First-principles data

With r2SCAN+D3(BJ)-ATM, we obtain for the neutral vanadium self-interstitial in strontium hafnium vanadium oxide (SrHfV$_{2}$O$_{8}$) in P-3m1 (36-atom cell) a total magnetic moment per cell of 5 μB and a maximum local spin moment of 1.667 μB.
Calculations on Al$_\text{Ge}$ in GeSi$_{6}$ in R-3m (1 in 8) with TPSS (remark: doubtful) yield a total magnetic moment per cell of 0.481 μB and a maximum local spin moment of 0.033 μB.
With r2SCAN+rVV10, we obtain for Co$_\text{Ni}$ in nickel tantalum oxide (NiTa$_{2}$O$_{6}$) in P4$_{2}$/mnm (1 in 4) a total magnetic moment per cell of 9 μB and a maximum local spin moment of 2.633 μB.
Calculations on neutral Mg$_\text{i}$ in magnesium chromium sulfide (MgCr$_{5}$S$_{8}$) in I-4m2 (28-atom cell) with HISS yield a total magnetic moment per cell of 34 μB and a maximum local spin moment of 3.708 μB.
With hybrid DFT (HSE06), we obtain for neutral V$_\text{Sr}$ (site 3 of 3) in strontium calcium iron oxide (Sr$_{3}$CaFe$_{4}$O$_{12}$) in Amm2 (40-atom cell) (remark: doubtful) a total magnetic moment per cell of 30.01 μB.
Calculations on Sn$_\text{Sb}$ in LiTl$_{2}$SbCl$_{6}$ in C2/m (1 in 4) with DFT-PBEsol yield a total magnetic moment per cell of 1 μB and a maximum local spin moment of 0.276 μB.
Calculations on S$_\text{F}$ (site 4 of 5) in sodium zirconium vanadium fluoride (NaZr$_{2}$VF$_{11}$) in C2/m (1 in 22) with DFT (r2SCAN) yield a total magnetic moment per cell of 5 μB and a maximum local spin moment of 2.045 μB.
With vdW-DF, we obtain for a neutral C interstitial in NiC2N2S2 in C2/m (42-atom cell) a total magnetic moment per cell of 10 μB and a maximum local spin moment of 1.334 μB.
Calculations on neutral F$_\text{i}$ in rubidium magnesium iridium chloride (RbMgIrCl$_{6}$) in P312 (27-atom cell) with optPBE-vdW yield a total magnetic moment per cell of 1 μB and a maximum local spin moment of 0.275 μB.
Calculations on Cl$_\text{O}$ (4-fold site) in Na$_{2}$SiTeO$_{6}$ in R3 (1 in 24) with vdW-DF-cx yield a total magnetic moment per cell of 1 μB and a maximum local spin moment of 0.216 μB.
With TM, we obtain for Ge$_\text{Bi}$ in BaSrBiSbO$_{6}$ in R3 (1 in 4) a total magnetic moment per cell of 1 μB and a maximum local spin moment of 0.312 μB.
Calculations on Zn$_\text{In}$ (next to 2 S and 2 Se) in AgIn$_{5}$S$_{4}$Se$_{4}$ in P-42m (1 in 10) with DFT (r2SCAN) (remark: doubtful) yield a total magnetic moment per cell of 0.092 μB and a maximum local spin moment of 0.035 μB.
Calculations on P substituting for Se in MgCdSe2 in P-4m2 (1 in 16) with rMS-RPBEl yield a total magnetic moment per cell of 1 μB and a maximum local spin moment of 0.197 μB.
Calculations on O$_\text{F}$ in KFeFCl$_{2}$ in P4/mmm (1 in 6) with r2SCAN+rVV10 (remark: doubtful) yield a total magnetic moment per cell of 0.000 μB and a maximum local spin moment of 3.442 μB.
Calculations on Ga$_\text{Zn}$ in ZnBF$_{5}$ in C2/c (1 in 4) with r2SCAN+D4 yield a total magnetic moment per cell of 1 μB and a maximum local spin moment of 0.290 μB.
Calculations on a neutral H vacancy (14-fold site) in Sr7H12Br2 in P-6 (63-atom cell) with r2SCAN+D3(BJ)-ATM yield a total magnetic moment per cell of 1 μB and a maximum local spin moment of 0.028 μB.